ωB97M-V//ωB97X-D3(BJ) gives gaseous Co(MeCp) (name: (methylcyclopentadienyl)cobalt) a first vertical ionization energy of 6.56 eV and a first adiabatic ionization energy of 6.55 eV.
binary-encounter-Bethe (BEB) theory on Hartree-Fock orbitals with an ωB97M-V threshold predicts that gaseous BiF4 (name: bismuth tetrafluoride) (remark: not checked against measurements; its ionization threshold is unsure) has a total electron impact ionisation cross-section at 100 eV of 6.80 Å², a total electron impact ionisation cross-section at 200 eV of 6.29 Å², a total electron impact ionisation cross-section at 500 eV of 4.18 Å² and a total electron impact ionisation cross-section at 1000 eV of 2.67 Å².
r2SCAN+rVV10 predicts that monoclinic (P21/c) ZrO2 with Si on 3.12% of the cation sites and uncompensated vacancies on 1.56% of the O sites (stress-free, one quasi-random Zr31SiO63 cell) has an average transverse effective charge Z*_T of Si of 4.28 e, an average transverse effective charge Z*_T of Zr of 5.22 e and an average transverse effective charge Z*_T of O of -2.64 e.
r2SCAN+rVV10 predicts that the reaction SiH2Cl2 → SiH2Cl* + Cl* (dissociative adsorption) on bare Ru(0001) surface (lateral cell area of 1.01 nm²) (remark: other bonds change too) has a difference in zero-point energy between the product and the separated reactants (product minus reactants) of -0.14 eV.
r2SCAN molecular dynamics predicts that the recoil ejection of Al from the surface of bare α-Al2O3(0001) (outward normal impulse on an outermost aluminum atom bound to the surface via 3 oxygen neighbors, recoil energy 16.96 eV, one trajectory in a 1.37 nm² simulation cell at 0 K) has a F_restoring on Al at t = 4.94 fs of 5.13 eV/Å, a F_restoring on Al at t = 10.31 fs of 9.07 eV/Å, a F_restoring on Al at t = 15.52 fs of 7.15 eV/Å, a F_restoring on Al at t = 23.02 fs of 3.00 eV/Å, a F_restoring on Al at t = 31.72 fs of 2.83 eV/Å and a F_restoring on Al at t = 40.14 fs of 2.25 eV/Å.
r2SCAN meta-GGA gives a Ga atom (bonded to 4 O at 1.82 to 1.86 Å) in amorphous In-Ga-Zn oxide (In:Ga:Zn = 1:2:1) (defect-free, quenched sample 2) (remark: such values missed their lab check; a learned potential made the glass) a ⁷¹Ga C_Q of -15.1 MHz and an asymmetry η_Q of the quadrupole coupling tensor of 0.37.
scalar-relativistic CCSD(T) gives the isolated neutral I–W diatomic system (lowest electronic state found, relative to the separated-atom limit) (remark: not checked against measurements) a pair interaction energy at an interatomic distance of 0.6 Å of 2296.7 eV, a pair interaction energy at an interatomic distance of 0.7 Å of 1317.2 eV, a pair interaction energy at an interatomic distance of 0.8 Å of 781.3 eV, a pair interaction energy at an interatomic distance of 0.9 Å of 484.6 eV, a pair interaction energy at an interatomic distance of 1 Å of 311.0 eV and a pair interaction energy at an interatomic distance of 1.1 Å of 203.1 eV.
r2SCAN+rVV10 predicts that the reaction MoO2Cl2 → MoOCl2* + O* at a full inhibitor layer of (dimethylamino)trimethylsilane (bound by SiMe3(NMe2) → SiC5H14N* + ½ H2; 2.0 per nm²) on bare Co(0001) surface (slab cell with a surface area of 1.47 nm²) (remark: not checked against measurements; its electronic state is in doubt) has an E_TS relative to the separated reactants of -1.85 eV, an activation barrier relative to the adsorbed state of 0.93 eV and a shift of the transition-state energy by the inhibitor, inhibited less uninhibited surface, each at its best site of 0.15 eV.
r2SCAN+rVV10//rev-vdW-DF2 gives CHCHCCHCHC(ads) → CCHCHC(ads) + C₂H₂(ads) on W(110) (remark: not checked against measurements) a reaction energy at infinite separation of the adsorbed species of -1.41 eV.
r2SCAN+rVV10 predicts that the etch step CF4(g) → CF3 (on 1 Ir and 1 O) + F (on 1 Ir) (CF4 breaking its C-F bond) on clean IrO₂(110) (A = 1.20 nm² per surface cell) (remark: not checked against measurements; a structure isn't fully relaxed) has an E_a from the adsorbed state of 1.63 eV, a transition state energy with respect to the separated reactants of 1.01 eV, a reverse reaction barrier of 3.42 eV and a max_(i<j) (E_j − E_i) along the reaction path of 1.63 eV.
r2SCAN+SOC predicts that InCuPt₂ [P4/mmm, no. 123] (remark: not checked against measurements) has a Fermi surface area (both spin channels included) of 19.3 Å⁻², a Fermi velocity averaged over the Fermi surface of 7.83 ×10⁵ m/s and a density of states at the Fermi level of 0.260 states/(eV atom).
HSE06 on r2SCAN geometries predicts that an In atom (neighbours O at 2.04, 2.04, 2.14, 2.15 and 2.31 Å; nearest metal Ga at 2.84 Å; 2.7 Å from the defect) at interstitial H (charge +1; as a hydroxyl; nearest metals Ga at 2.4 Å, Ga at 2.6 Å, In at 2.7 Å, In at 2.8 Å and In at 2.8 Å) in amorphous-phase InGaZnO₄ (remark: such values missed their lab check, which had only other elements; a learned potential made the glass) has a ¹¹⁵In quadrupolar coupling constant C_Q of 240 MHz and an asymmetry η_Q of the quadrupole coupling tensor of 0.68.